- 0.25 ML O(hcp)/Ru(0001)-(2×2), surface Ru atom (bonded to H and 9 Ru; 1.2 Å below the adsorbate-free surface's top heavy atom) beside intact adsorbed butanal, coverage 0.99 per nm²: r2SCAN+rVV10 bond length Ru-H 1.93 Å, shortest bond length Ru-Ru 2.57 Å, longest bond length Ru-Ru 2.74 Å
- clean RuAl(110), surface Ru atom (bonded to H, 6 Al and 4 Ru, and to Al of the adsorbate; 0.1 Å above the adsorbate-free surface's top heavy atom) beside reacted AlHMe2 (split into C2H6Al (on Ru) and H (on Ru)), coverage 1.00 per nm²: r2SCAN+rVV10 (remark: other products may be lower) bond length Ru-H 1.77 Å, shortest bond length Ru-Al 2.58 Å, longest bond length Ru-Al 2.63 Å, shortest bond length Ru-Ru 2.90 Å, longest bond length Ru-Ru 3.09 Å, bond length Ru-Al (to the adsorbate) 2.46 Å